Q: What does r²SCAN on HSE06 geometries give for H in an interstitial position next to a C substitutional on Si in zincblende Si0.5Ge0.5 (an ordered alloy, charge 0, spin 1/2, about C3v symmetry, nucleus: Si with 4 Ge at 2.35 to 2.40 Å, 2.35 Å from the atom with the most spin, mean of 3 alike)?
A: The spin-up minus spin-down electron count in the atom's Voronoi cell is 0.017 electrons.

Task: estimate the transition-state theory on HSE06-D3(BJ)//r²SCAN+rVV10 result for the reaction [C4H9O3P]H* + MoOCl4 → [C4H9O3P]MoOCl3* + HCl at a full inhibitor layer of butylphosphonic acid (bound by BuPO3H2 + OH* → PC4H10O3* + H2O; 5.4 per nm²), less one molecule per cell, on a-Al2O3 (7.2 OH/nm²) (1.11 nm² periodic slab, gas held at 10 Pa) (remark: not checked against measurements; a chelated product may be lower; one patch of a glass that a learned potential made; the reference layer relaxed to a lower form; the slab has a lower form; with estimated vibrations).
Answer: log10 of the reverse rate constant in s⁻¹ at 400 °C 6.1

Q: What does PBEsol ΔSCF on HSE06 geometries give for an O atom (bonded to 1 H at 0.98 Å, 1 Ga at 1.91 Å and 1 Zn at 1.92 Å; bonded to the added H; 1.7 Å into the amorphous InGaZnO4 from the interface) at an O vacancy with added 2 H (charge +4; 1.8 Å into the amorphous InGaZnO4 from the interface) in a stack of a-Al2O3-coated a-InGaZnO4 (remark: atoms' shifts narrowly missed their lab check; one small model of the interface; includes a wider rearrangement of the stack; atoms move off their sites; the passivant doesn't stay bonded at the defect; the defect has rebonded away from its first site)?
A: The O 1s XPS peak shift toward higher binding energy from the average position inside the amorphous InGaZnO4 before the defect is introduced is 2.51 eV, the initial-state component of the O 1s binding-energy shift, referenced to the average peak position inside the pristine a-InGaZnO4 is 1.64 eV and the final-state relaxation component of the oxygen 1s photoemission shift from the average line inside the amorphous InGaZnO4 before the defect is introduced is 0.87 eV.

Q: What does ωB97X-D3(BJ) give for an intermediate of the gas-phase reaction Al(CH3CH(CH3)O)(CH3)2 + Si(OH)(OSiH3)3 → Al(CH3)2(OH) + Si(OSiH3)3(OCH(CH3)2) (singlet, with both the old and the new bonds; second reactant: a molecular model of a lone silanol; surface modeled: silica)?
A: The Si-O internuclear distance for the bond formed in going from reactants to products is 1.73 angstrom and the Mayer bond order of the new Si–O bond made by the reaction is 0.81.

Q: What does transition-state theory on rev-vdW-DF2//r²SCAN+rVV10 give for the etch step (*Si)SiH2Cl + HCl(g) → *SiH + SiH2Cl2(g) (HCl breaking the last Si-Si back bond) on H-terminated Si(111) (one H per surface Si atom) (supercell cross-section 1.15 nm²) (remark: r2SCAN+rVV10 missed its lab check on barriers)?
A: The log10 of the forward rate per vacant site (s⁻¹) from the gas at a reactant partial pressure of 1 Torr and 25 °C is -17.4, the log10 of the forward rate per vacant site (s⁻¹) from the gas at a reactant partial pressure of 1 Torr and 250 °C is -8.9, the log10 of the forward rate per vacant site (s⁻¹) from the gas at a reactant partial pressure of 1 Torr and 600 °C is -4.3, the log₁₀ of the surface reaction rate constant k (s⁻¹) from the adsorbed state at 25 °C is -11.5 and the log₁₀ of the surface reaction rate constant k (s⁻¹) from the adsorbed state at 250 °C is -1.7.

Task: estimate the HSE06 result for an Al-on-N antisite defect in aluminum nitride (charge 0, spin 1, about C3v symmetry, nucleus: N with 4 Al at 1.85 to 1.90 Å, 3.1 Å from the atom with the most spin, mean of 3 alike).
Answer: net p-electron spin within the atom's projector augmented-wave sphere 0.009 electrons

Task: estimate the LAK with a full core hole on r²SCAN geometries result for an O atom (neighbours Ga at 1.85 Å (which has 4 O), In at 2.04 Å (5 O), In at 2.22 Å (5 O); 2.87 Å from the defect) at an O vacancy (charge +2; the missing O was bonded to 3 In; nearest metals In at 2.3 Å, In at 2.5 Å, In at 3.0 Å, In at 3.2 Å and In at 3.5 Å) in a-In–Ga–Zn–O with cation ratio In:Ga:Zn = 10:1:1 (remark: such values missed their lab check; a learned potential made the glass).
Answer: O K-edge XAS onset shift vs. the same atom in the defect-free structure -0.53 eV and change in oxygen K-edge X-ray absorption centroid energy from that of the same atom without the defect -0.01 eV

Task: estimate the r²SCAN+rVV10//rev-vdW-DF2 result for tetragonal Ti3Si (P4_2/n, no. 86).
Answer: formation enthalpy at 298 K including harmonic vibrational contributions -0.548 eV/atom